With rev-vdW-DF2, we obtain for the band of the twist of CH2 bonded to C and N (mixed with the rock of CH3 bonded to C; the lower in wavenumber of 2 such; one mode per cell) at the reacting site after the step O-H* + Hf(NEtMe)4 → O-Hf(NEtMe)3* + HNEtMe on fully passivated Si(100)-2×1 with one OH on each dimer atom along one side of the row and one H on each along the other (1.2 nm² cell) (remark: the product may have lower forms) a harmonic frequency of 1254 cm-1.